Calculated properties

ωB97M-V//ωB97X-D3(BJ) gives the gas-phase dissociative ionization e⁻ + AlMe(O2CH) → AlMe⁺ + O2CH + 2 e⁻ (remark: not checked against measurements) a thermochemical threshold energy at 0 K of 11.83 eV.
B2GP-PLYP-D3(BJ)//ωB97X-D3(BJ) predicts that the gas-phase dissociative ionization e⁻ + AsCl2(OtBu) → AsCl2⁺ + OtBu + 2 e⁻ (remark: not checked against measurements) has a thermochemical threshold energy at 0 K of 11.82 eV.
r2SCAN-D4//ωB97X-D3(BJ) predicts that the gas-phase dissociative ionization e⁻ + Mo(PhEt)(CO) → Mo(PhEt)⁺ + CO + 2 e⁻ (PhEt: ethylbenzene) (remark: not checked against measurements) has a thermochemical threshold energy at 0 K of 8.11 eV.
ωB97M-V//ωB97X-D3(BJ) predicts that the gas-phase dissociative electron attachment e⁻ + MoCl4(PMe3)2 → MoCl3(PMe3)2 + Cl⁻ (remark: not checked against measurements) has a thermochemical threshold energy at 0 K of -0.44 eV.
CCSD(T)//ωB97X-D3(BJ) gives the gas-phase ion-pair formation e⁻ + LuF → Lu⁺ + F⁻ + e⁻ (remark: not checked against measurements) a thermochemical threshold energy at 0 K of 9.24 eV.
ωB97M-V//ωB97X-D3(BJ) gives the gas-phase dissociative ionization e⁻ + CaMe2 → CaMe⁺ + CH3 + 2 e⁻ (remark: not checked against measurements) a thermochemical threshold energy at 0 K of 7.64 eV.
B2GP-PLYP-D3(BJ)//ωB97X-D3(BJ) gives the gas-phase dissociative ionization e⁻ + GaMe3(AsH3) → GaMe3 + AsH3⁺ + 2 e⁻ (remark: not checked against measurements) a thermochemical threshold energy at 0 K of 9.95 eV.
r2SCAN-D4//ωB97X-D3(BJ) predicts that dissociative electron attachment to gas-phase CF₃Br yielding CF₃⁻ + Br (remark: not checked against measurements) has a thermochemical threshold energy at 0 K of 1.40 eV.
ωB97M-V//ωB97X-D3(BJ) gives the gas-phase dissociative electron attachment e⁻ + CCl2BrI → CCl2Br⁻ + I (remark: not checked against measurements) a thermochemical threshold energy at 0 K of -0.53 eV.
PBE0-D3(BJ)//ωB97X-D3(BJ) gives the gas-phase dissociative ionization e⁻ + SeMeCl → SeMe + Cl⁺ + 2 e⁻ (remark: not checked against measurements) a thermochemical threshold energy at 0 K of 15.63 eV.
B2GP-PLYP-D3(BJ)//ωB97X-D3(BJ) predicts that the gas-phase ion-pair formation e⁻ + CH2OMe → HCHO⁺ + CH3⁻ + e⁻ (parent molecule: methoxymethyl radical) (remark: not checked against measurements) has a thermochemical threshold energy at 0 K of 11.20 eV.
ωB97M-V//ωB97X-D3(BJ) predicts that the reaction TiOBr(g) + e⁻ → TiBr⁺(g) + O⁻(g) + e⁻ (remark: not checked against measurements; unsure, as CCSD(T) disagrees) has a thermochemical threshold energy at 0 K of 12.34 eV.